cubic La2O3 [Ia-3], W on La's site, on the 24d site with 6 O neighbours at a mean 2.45 Å
functional: DD-RSH-CAM
ZPL for capture of a valence-band hole (initial charge state +2): 4.03 eV
relaxation energy for hole capture in charge state +2: 1.24 eV
average phonon energy for hole capture in charge state +2: 75 meV
lower-bound Huang-Rhys factor for capture of a hole by the defect with charge +2: 16.4
classical barrier height Eb for nonradiative h⁺ capture at q = +2: 1.57 eV
emission maximum assuming radiative hole capture by a center of charge +2: 2.79 eV

luzonite-type Ga₃AlAs₄, hafnium on the gallium site, alloy with an ordered atomic arrangement
functional: DD-RSH-CAM
remark: this method missed its lab check on levels
ZPL for capture of a valence-band hole (initial charge state 0): 1.40 eV
relaxation energy for hole capture in charge state 0: 0.08 eV
emission maximum assuming radiative hole capture by a center of charge 0: 1.31 eV
300 K emission peak width (FWHM) for capture of a VBM hole by the 0 charge state: 0.16 eV

fluorite calcium fluoride, niobium on the calcium site
functional: r2SCAN with HSE06 band edges
ZPL energy for electron capture by the +2 charge state: 5.02 eV
Franck-Condon shift dFC for capture of an electron by a center of charge +2: 2.47 eV
⟨ħω⟩ (e⁻ capture, initial q = +2): 42 meV
lower-bound estimate of the Huang–Rhys parameter S for electron trapping in charge state +2: 58.3
classical barrier for nonradiative electron capture in the +2 charge state: 0.65 eV
emission linewidth at 300 K for electron capture by the +2 charge state: 0.93 eV

Al8SbAs7 [F-43m], O on As's site, an ordered alloy, on the 24g site with 4 Al neighbours at a mean 2.47 Å
functional: r2SCAN with HSE06 band edges
remark: this method missed its lab check on levels
ZPL for capture of a valence-band hole (initial charge state -1): 0.92 eV

YAG (YAG), barium on the aluminum site, Wyckoff 24d, CN = 4 (O), d_avg = 1.77 Å
functional: r2SCAN with HSE06 band edges + a polaron self-interaction correction
remark: a lower state may be missing; a charge may not be stable; this method missed its lab check on levels
ZPL energy for electron capture by the 0 charge state: 4.06 eV
Franck-Condon shift dFC for capture of an electron by a center of charge 0: 1.43 eV
⟨ħω⟩ (e⁻ capture, initial q = 0): 68 meV
lower-bound estimate of the Huang–Rhys parameter S for electron trapping in charge state 0: 20.9
classical barrier for nonradiative electron capture in the 0 charge state: 1.21 eV
emission linewidth at 300 K for electron capture by the 0 charge state: 0.79 eV

MgZnSe₂ [P-4m2], lithium on the magnesium site, alloy with an ordered atomic arrangement
functional: r2SCAN+rVV10 with HSE06 band edges + a polaron self-interaction correction
remark: a charge may not be stable; this method missed its lab check on levels
ZPL energy for electron capture by the 0 charge state: 2.33 eV
Franck-Condon shift dFC for capture of an electron by a center of charge 0: 0.47 eV
⟨ħω⟩ (e⁻ capture, initial q = 0): 28 meV
lower-bound estimate of the Huang–Rhys parameter S for electron trapping in charge state 0: 16.7
classical barrier for nonradiative electron capture in the 0 charge state: 1.87 eV
emission linewidth at 300 K for electron capture by the 0 charge state: 0.38 eV

stibnite (antimony trisulfide), scandium on the antimony site, Wyckoff 4c, CN = 5 (S), d_avg = 2.70 Å
functional: r2SCAN+rVV10 with HSE06 band edges
ZPL for capture of a valence-band hole (initial charge state -2): 1.36 eV
relaxation energy for hole capture in charge state -2: 0.65 eV
average phonon energy for hole capture in charge state -2: 13 meV
lower-bound Huang-Rhys factor for capture of a hole by the defect with charge -2: 48.5
classical barrier height Eb for nonradiative h⁺ capture at q = -2: 0.19 eV
300 K emission peak width (FWHM) for capture of a VBM hole by the -2 charge state: 0.44 eV

ScAl₇N₈ [Cm], potassium on the scandium site, alloy with an ordered atomic arrangement
functional: r2SCAN with HSE06 band edges + a polaron self-interaction correction
ZPL energy for electron capture by the -1 charge state: 2.55 eV
Franck-Condon shift dFC for capture of an electron by a center of charge -1: 0.74 eV
⟨ħω⟩ (e⁻ capture, initial q = -1): 72 meV
lower-bound estimate of the Huang–Rhys parameter S for electron trapping in charge state -1: 10.2
classical barrier for nonradiative electron capture in the -1 charge state: 1.12 eV
emission linewidth at 300 K for electron capture by the -1 charge state: 0.58 eV

bixbyite dysprosium oxide, vanadium on the dysprosium site, Wyckoff 24d, CN = 6 (O), d_avg = 2.28 Å
functional: DD-RSH-CAM
remark: this method missed its lab check on levels
ZPL energy for electron capture by the +1 charge state: 3.70 eV
Franck-Condon shift dFC for capture of an electron by a center of charge +1: 1.52 eV
⟨ħω⟩ (e⁻ capture, initial q = +1): 76 meV
lower-bound estimate of the Huang–Rhys parameter S for electron trapping in charge state +1: 20.0
classical barrier for nonradiative electron capture in the +1 charge state: 0.78 eV
luminescence peak if a centre of charge +1 captures an electron radiatively: 2.18 eV

Zn4SeS3 [P-43m], Ge on Se's site, an ordered alloy
functional: DD-RSH-CAM
ZPL energy for electron capture by the +1 charge state: 2.18 eV
Franck-Condon shift dFC for capture of an electron by a center of charge +1: 0.63 eV
⟨ħω⟩ (e⁻ capture, initial q = +1): 23 meV
lower-bound estimate of the Huang–Rhys parameter S for electron trapping in charge state +1: 28.1
classical barrier for nonradiative electron capture in the +1 charge state: 0.94 eV
luminescence peak if a centre of charge +1 captures an electron radiatively: 1.54 eV

InAl₃As₄ [P-43m], gold on the indium site, alloy with an ordered atomic arrangement
functional: r2SCAN with HSE06 band edges
ZPL for capture of a valence-band hole (initial charge state -2): 1.21 eV
relaxation energy for hole capture in charge state -2: 0.16 eV
average phonon energy for hole capture in charge state -2: 27 meV
lower-bound Huang-Rhys factor for capture of a hole by the defect with charge -2: 6.0
classical barrier height Eb for nonradiative h⁺ capture at q = -2: 1.66 eV
300 K emission peak width (FWHM) for capture of a VBM hole by the -2 charge state: 0.23 eV

GaAlSb₂ [P-4m2], tungsten on the aluminum site, alloy with an ordered atomic arrangement
functional: DFT-HSE06
ZPL for capture of a valence-band hole (initial charge state 0): 0.61 eV
relaxation energy for hole capture in charge state 0: 0.06 eV
emission maximum assuming radiative hole capture by a center of charge 0: 0.54 eV
300 K emission peak width (FWHM) for capture of a VBM hole by the 0 charge state: 0.14 eV

Al₇BN₈ [Cm], arsenic on the nitrogen site, ordered alloy, 2a site coordinated by 1 B and 3 Al at an average distance of 1.83 Å
functional: r2SCAN with HSE06 band edges
remark: a charge may not be stable
ZPL energy for electron capture by the +1 charge state: 3.65 eV
Franck-Condon shift dFC for capture of an electron by a center of charge +1: 0.67 eV
⟨ħω⟩ (e⁻ capture, initial q = +1): 84 meV
lower-bound estimate of the Huang–Rhys parameter S for electron trapping in charge state +1: 8.0
classical barrier for nonradiative electron capture in the +1 charge state: 3.32 eV
emission linewidth at 300 K for electron capture by the +1 charge state: 0.58 eV

Ga₇AlAs₈ [F-43m], molybdenum on the gallium site, atomically ordered alloy, substitution at the 4a Wyckoff site, 4 neighbouring As atoms, average site–As distance 2.46 Å
functional: DFT-HSE06
ZPL for capture of a valence-band hole (initial charge state 0): 0.95 eV
relaxation energy for hole capture in charge state 0: 0.17 eV
average phonon energy for hole capture in charge state 0: 22 meV
lower-bound Huang-Rhys factor for capture of a hole by the defect with charge 0: 7.6
classical barrier height Eb for nonradiative h⁺ capture at q = 0: 0.91 eV
emission maximum assuming radiative hole capture by a center of charge 0: 0.78 eV

Ge₄SeS₃ [P-1], ruthenium interstitial, alloy with an ordered atomic arrangement
functional: DFT-HSE06
remark: a lower state may be missing; a charge may not be stable; this method missed its lab check on levels
ZPL for capture of a valence-band hole (initial charge state 0): 0.86 eV